Computed values

## low-density amorphous structure of InGaZnO4 at 4.75 grams per cubic centimetre, O atom (bonded to 1 Ga and 2 Zn at 1.80 to 1.97 Å), defect-free, melt-quenched sample 4
r²SCAN results
remark: such values missed their lab check; a learned potential made the glass
quadrupole coupling C_Q of ¹⁷O: 4.68 MHz
field-gradient asymmetry η: 0.35

## amorphous In-Ga-Zn oxide (In:Ga:Zn = 5:1:6), O atom (bonded to 2 In and 1 Zn; to 2 In and 2 Zn without the defect; 3.71 Å from the defect) at interstitial H (charge +1; as a hydroxyl; nearest metals Zn at 2.5 Å, Zn at 2.6 Å, In at 2.6 Å, In at 2.6 Å and In at 2.8 Å)
r²SCAN results
remark: such values missed their lab check; a learned potential made the glass
quadrupole coupling C_Q of ¹⁷O: 4.86 MHz
field-gradient asymmetry η: 0.26

## amorphous In-Ga-Zn oxide (In:Ga:Zn = 1:3:2), O atom (bonded to 1 In, 2 Ga and 1 Zn; 2.95 Å from the defect) at an O vacancy holding two H (charge +2; as one H on metal and a hydroxyl; the missing O was bonded to 2 In and 1 Ga; nearest metals Ga at 1.9 Å, In at 2.1 Å, In at 2.2 Å, Ga at 3.2 Å and Ga at 3.2 Å)
r²SCAN results
remark: such values missed their lab check; a learned potential made the glass
quadrupole coupling C_Q of ¹⁷O: -1.49 MHz
field-gradient asymmetry η: 0.43

## a-In–Ga–Zn–O with cation ratio In:Ga:Zn = 2:2:1, O atom (bonded to 1 In, 1 Ga and 2 Zn; 3.49 Å from the defect) at interstitial H (charge +1; as a hydroxyl; nearest metals Zn at 2.3 Å, Zn at 2.5 Å, In at 2.7 Å, Ga at 2.9 Å and Ga at 3.0 Å)
HSE06 on r2SCAN geometries results
remark: such values missed their lab check; a learned potential made the glass; includes a lasting rearrangement of the glass
quadrupole coupling C_Q of ¹⁷O: -2.45 MHz